First-principles data

At the MACE-MPA-0 (machine-learned potential) level, TaNb3N4 (P-6m2) shows a bulk elastic modulus of 347 GPa.